First-principles data

Zn₂SnO₄ (P₄₁₂₂) with 25% Si substitution for Sn (3.1×10²¹ cm⁻³), periodic array of neutral dopants, at the undoped r2SCAN lattice, site symmetry 2 / r2SCAN (remark: not checked against measurements) / average bond length around Si 1.851 Å / d_min(Si–NN) 1.795 Å / maximum Si–ligand bond length 1.910 Å / off-site displacement of the silicon atom 0.05 Å / ⟨d_NN⟩ of the replaced atom in the pure host 2.076 Å
GaSb (F-43m) with Si on 6.25% of the Ga sites (1.1×10²¹ cm⁻³), periodic array of neutral dopants, at the undoped r2SCAN+rVV10 lattice, site symmetry -43m / r2SCAN (remark: not checked against measurements) / average bond length around Si 2.625 Å / off-site displacement of the silicon atom 0.00 Å / ⟨d_NN⟩ of the replaced atom in the pure host 2.643 Å